Simulation summary

Task: estimate the r2SCAN result for AlSi₃N₅ [P2₁/m, no. 11].
Answer: density 3.13 g/cm³, energy above competing phases 55 meV/atom and cohesive energy 5.92 eV/atom

Task: estimate the r2SCAN+rVV10 result for NiScAlS₄ [Pnma, no. 62].
Answer: density 3.24 g/cm³, energy above competing phases 45 meV/atom and cohesive energy 4.94 eV/atom

Task: estimate the r2SCAN result for LiCa₂CuSeS₂ [R3̄m, no. 166].
Answer: volume 20 Å³/atom

Q: What does r2SCAN give for BaSrLaSc₂AlO₈ [Pc, no. 7]?
A: The bulk modulus is 131 GPa.

Task: estimate the HSE06+D3 result for Rh₂Te₆O₁₅ [R3̄, no. 148].
Answer: theoretical least direct gap 2.03 eV, density 6.48 g/cm³ and energy above competing phases 87 meV/atom

Q: What does r2SCAN+rVV10 give for LuAg₃Br₆ [P2/m, no. 10]?
A: The volume is 28 Å³/atom.

Task: estimate the r2SCAN+rVV10 result for BiCu₄O₃ [P2₁/c, no. 14].
Answer: net moment 0.0 μB/atom

Q: What does r2SCAN give for CsBiMoSe₅ [P1, no. 1]?
A: The density is 5.06 g/cm³, the energy above competing phases is 47 meV/atom and the cohesive energy is 3.36 eV/atom.

Q: What does r2SCAN+rVV10 give for Ti₄Te₅ [C2/c, no. 15] (remark: the magnetic order is undecided)?
A: The largest atomic moment is 1.19 μB, the magnetisation is 0.12 T, the size of the spin polarisation at Fermi level is 25 % and the lead of parallel spins over the best other order is -5 meV per magnetic atom.

Q: What does r2SCAN+rVV10 give for GeSb₂Se₇ [P1, no. 1]?
A: The theoretical least direct gap is 0.71 eV.

Task: estimate the r2SCAN result for the (001) surface of CsNa7S20 [Pm].
Answer: surface energy 0.2 J/m2

Task: estimate the r2SCAN result for a (101̄2) slab of Nb₂Fe₃Al [P6₃/mmc, no. 194].
Answer: surface energy 2.7 J/m2